Computed values

Calculations on hexagonal SrLiBi (P$\bar{6}$m2, no. 187) with HSE06 hybrid DFT yield an elastic constant C13 of 7.20 GPa, an elastic constant C33 of 66.40 GPa, an elastic constant C44 of 13.71 GPa, a Poisson's ratio (Hill average) of 0.212, a longitudinal speed of sound in a polycrystal of 3.260 km/s and a transverse speed of sound in a polycrystal of 1.970 km/s.
With SevenNet-0 (machine-learned potential), we obtain for cubic intermetallic TbRu4Au (F-43m, cubic) a lowest optical phonon at the zone centre (negative if imaginary) of -29.15 cm⁻¹.
With vdW-DF-cx, we obtain for Sn2MnTe4 (R-3m) a computed band gap of 0.00 eV.
With r2SCAN meta-GGA, we obtain for tetragonal LuNiC$_2$ (P4/nmm, no. 129) (using the ScNiC$_2$ cell parameters) a mean distance to the nearest neighbour of 1.768 Å and a mean distance from the Lu site to its 5 nearest neighbours of 2.351 Å.